First-principles data

PBE0-D3(BJ) gives gaseous [NbH5]2 a r_min(Nb–H), centre to ligand of 1.728 Å, a maximum centre–ligand Nb–H bond distance of 1.968 Å, an IAO atomic charge at the Nb center of 0.86 e, an atoms-in-molecules (AIM) charge of the central Nb atom of 1.89 e and a distance between the two central atoms of 2.855 Å.